First-principles data

GaRhSc (#62)
functional: DFT-r2SCAN
electronic DOS in a window of about ±0.4 eV centered on the Fermi energy: 0.593 states/eV per atom

NiNb<sub>2</sub>As (#11)
functional: DFT-r2SCAN
bulk modulus K: 206 GPa

Cd<sub>2</sub>BaCs<sub>2</sub>Se<sub>4</sub> (#12), in the Cs<sub>2</sub>BaCd<sub>2</sub>Te<sub>4</sub> lattice
functional: ωB97X
theoretical smallest direct gap: 6.334 eV

FeTiB<sub>2</sub> (#14)
functional: PET-OMat-S (machine-learned potential)
bulk modulus K: 208 GPa

NaBa3Ta2O9 (P-3m1), +3.6% shear strain between [1-100] and [11-20]
functional: DFT-HSE06
theoretical electronic band gap: 0.00 eV

Pu2Rh2In (P4/mbm)
functional: DFT-PBEsol
magnetic moment: 1.96 μ_B/atom

In3GaSe3S (Cm), -1% biaxial strain in the (100) plane
functional: MACE-MPA-0+D3(BJ) (machine-learned potential)
strain-induced change in total energy: 1.788 meV atom⁻¹
average in-plane stress (tensile positive): -1.042 GPa

CrGeO<sub>3</sub> (#51), NM calculation
functional: rVV10
atomic volume: 10.9 Å^3/atom